At the PBE level, CdSnF6 [R-3] shows a CBM effective mass of 0.54 m₀.
At the PBEsol level, LiAlTe2 [R3m] shows a CBM effective mass of 0.14 m₀.
At the revPBE level, TlO4Cl [F-43m] shows a CBM effective mass of 0.83 m₀.
According to PBEsol, monoclinic titanium orthosilicate [P2, monoclinic] ((100) plane strained biaxially by -3%) (remark: doubtful) has a CBM effective mass of 7.73 m₀.
At the LDA level, monoclinic palladium diphosphide [C2/c, monoclinic] ((001) in-plane biaxial strain of +1.5%, no out-of-plane cell relaxation) shows a CBM effective mass of 0.18 m₀.
At the GLLB-SC level, tetragonal titanium(IV) oxide [I41/amd, tetragonal] (constrained to the HfO2 lattice) shows a CBM effective mass of 1.11 m₀. Experimentally, unstrained TiO2 (anatase, I41/amd) has an electron mass of 1 m_e (smallest effective mass, slightly oxygen-deficient).
According to PBE, delafossite CuTaN2 [R-3m] (remark: doubtful) has a CBM effective mass of 0.34 m₀.
At the LDA (VWN) level, tetragonal scandium oxysulphide [I4/mmm, tetragonal] (constrained to the Sc2O2Se lattice) shows a CBM effective mass of 4.89 m₀.
At the PBE level, HfZrTi2O8 [C222] (+1.6% uniaxial strain along [001], other dimensions held) (remark: doubtful) shows a CBM effective mass of 0.76 m₀.
According to PBE, tetragonal BaSrOSe [P4/mmm, tetragonal] has a CBM effective mass of 0.39 m₀.
At the PBEsol level, monoclinic Sn4S5Se3 [Cm, monoclinic] shows a CBM effective mass of 0.34 m₀.
According to PBE, monoclinic Al2GaN3 [Cm, monoclinic] has a CBM effective mass of 0.29 m₀.